Simulation summary

| formula | space group | functional | result |
|---|---|---|---|
| PdRh2Se4 | C2/m | r2SCAN | ΔEf -0.4 eV/atom |
| C20H20Cl14Hg3N4 | P-1 | r2SCAN+rVV10 | mean Bader atomic volume of nitrogen 13.6 Å3; mean Bader atomic volume of hydrogen 5.2 Å3; mean Bader atomic volume of mercury 23.6 Å3; mean Bader atomic volume of carbon 10.3 Å3; mean Bader atomic volume of chlorine 31.2 Å3 |